When the (10-10) facet of 2H-SiC (H-capped slab of thickness 16.0 Å) is calculated with PET-OMat-S (machine-learned potential), the surface energy relative to the bulk and H2 molecules is -0.148 J/m².
We ran DFT (PBEsol) on the (10-10) surface of hexagonal-diamond Ge (P63/mmc) (13.9 Å film, hydrogen-capped) and found that its surface energy relative to the bulk and H2 molecules is 0.336 J/m².
When the (0001) facet of lonsdaleite (C) (P6<sub>3</sub>/mmc, #194) (H-capped slab of thickness 8.3 Å) is calculated with DFT-LDA (remark: doubtful: it includes the strain energy of another functional's geometry), the surface energy relative to the bulk and H2 molecules is -1.125 J/m².
We ran r2SCAN+SOC on the (110) facet of α-Sn (Fd-3m, #227) (H-capped slab of thickness 11.8 Å) (remark: doubtful: it includes the strain energy of another functional's geometry) and found that its surface energy relative to the bulk and H2 molecules is 0.486 J/m².
We ran MACE-MPA-0 (machine-learned potential) on the (11-20) surface of SnSi3 (R3m) (8.1 Å film, hydrogen-capped) and found that its surface energy relative to the bulk and H2 molecules is 0.070 J/m².
We ran DFT (PBE) on the (110) facet of Si (H-capped slab of thickness 7.7 Å) and found that its surface energy relative to the bulk and H2 molecules is 0.140 J/m².
We ran PW91 on the (11-20) facet of ordered Sn<sub>0.5</sub>Ge<sub>0.5</sub> (P6<sub>3</sub>mc, #186) (H-capped slab of thickness 8.6 Å) and found that its surface energy relative to the bulk and H2 molecules is 0.308 J/m².
We ran DFT (PBE) on the (10-10) facet of ordered Si<sub>0.5</sub>Ge<sub>0.5</sub> (P6<sub>3</sub>mc, #186) (H-capped slab of thickness 10.2 Å) (remark: doubtful: it includes the strain energy of another functional's geometry) and found that its surface energy relative to the bulk and H2 molecules is 0.209 J/m².
We ran DFT (PBE) on the (100) facet of ordered Ge<sub>0.4</sub>Si<sub>0.6</sub> (C2/m, #12) (H-capped slab of thickness 17.1 Å) and found that its surface energy relative to the bulk and H2 molecules is 0.304 J/m².
When the (11-20) surface of Si3Ge2Sn (P3m1) (4.0 Å film, hydrogen-capped) is calculated with PET-OMAD-S (machine-learned potential), the surface energy relative to the bulk and H2 molecules is 0.202 J/m².
We ran revPBE on the (100) facet of Ge<sub>2</sub>Si (Imma, #74) (H-capped slab of thickness 5.9 Å) (remark: doubtful: it includes the strain energy of another functional's geometry) and found that its surface energy relative to the bulk and H2 molecules is 0.292 J/m².
We ran r2SCAN meta-GGA on the (010) facet of ordered Si<sub>0.5</sub>Sn<sub>0.5</sub> (Cm, #8) (H-capped slab of thickness 8.4 Å) and found that its surface energy relative to the bulk and H2 molecules is 0.211 J/m².
We ran optB88-vdW on the (11-20) surface of SnSiGe2 (P3m1) (4.1 Å film, hydrogen-capped) (remark: doubtful: it includes the strain energy of another functional's geometry) and found that its surface energy relative to the bulk and H2 molecules is 0.292 J/m².